[DFT-r2SCAN] La3Sb2S (space group P-3m1): density = 6.010 g cm⁻³, average nearest-neighbor distance = 3.143 Å, cell parameter a = 4.495 Å, c-axis lattice parameter = 10.93 Å, ⟨d⟩ from the La site to its 6 NNs = 3.173 Å
[rev-vdW-DF2] Mo5RuAgAl (space group Pmm2): DOS within ~0.2 eV of EF = 0.645 states/eV per atom